Q: What does harmonic transition-state theory on optB88-vdW//rev-vdW-DF2 give for the reaction cyclo[CH(Si)CHCHCHCH]* → (Cp)* + Si* on Si-terminated PtSi(011) (axes b < a < c) (remark: the same calculation in rev-vdW-DF2 missed its lab check on barriers)?
A: The base-10 logarithm of the forward reaction rate constant in s⁻¹ at 200 °C is 7.1, the base-10 logarithm of the forward reaction rate constant in s⁻¹ at 300 °C is 8.3, the base-10 logarithm of the forward reaction rate constant in s⁻¹ at 400 °C is 9.2 and the lg(k_rev/s⁻¹) at 300 °C, site-normalised, unit coverages is 10.4.

Task: estimate the r²SCAN-D4//ωB97X-D3(BJ) result for ion-pair production in the gas phase (e + GaCl(OH) → Ga(OH)⁺ + Cl⁻ + e) (remark: not checked against measurements).
Answer: minimum energy thermochemically required for the reaction at 0 K 8.29 eV